{"formula": "orthorhombic FeCoNi2 intermetallic", "sg": "#47", "xc": "revPBE", "net magnetization [μB/atom]": 1.40}